Computed values

Within rev-vdW-DF2, the reaction Ir(MeCp)(cod)* → Ir(cyclo[C(CH2)CHCHCHCH])(cod)* + H* on Ir(111) precovered with 1.2 (MeCp) per nm² (1.61 nm² cell, cod: 1,5-cyclooctadiene) (remark: this method missed its lab check on clean surfaces' barriers; it binds differently on the clean surface) is found to have a change in transition-state energy from the clean surface, with both energies relative to the gas of 0.40 eV.
Within DFT (r2SCAN), the midpoint of the slip by 1/6[11-2] on (111) in a random fcc Al0.917Cu0.083 alloy (without segregation) (remark: not checked against measurements) is found to have an E<sub>GSF</sub> of 200 mJ/m².
a free-standing (110) film of 2 cation layers cut from tetragonal (P42/nmc) ZrO2 (indexed on a 3.6 × 3.6 × 5.2 Å cell, in-plane lattice relaxed, with areas as cut, bare, held to its symmetry) was studied in r2SCAN+rVV10 (remark: not checked against measurements; the film left that phase as it relaxed, and what it became depends on the search), where its ⟨d<sub>M</sub>–O⟩ for surface μ_4-O equals 2.38 Å and its mean QTAIM charge of surface O with 4 nearest-neighbour cations equals -1.38 e.
Within HSE06 on r2SCAN geometries, a Zn atom (bonded to 4 O; 3.11 Å from the defect) at interstitial H (charge +1; as a hydroxyl; nearest metals Zn at 2.4 Å, In at 2.8 Å, Zn at 2.8 Å, Zn at 2.8 Å and In at 2.9 Å) in amorphous ternary oxide containing indium and zinc in a mole ratio of 1 to 5 (remark: such values missed their lab check; a learned potential made the glass; includes a lasting rearrangement of the glass) is found to have a ⁶⁷Zn quadrupolar coupling constant C_Q of 23.8 MHz.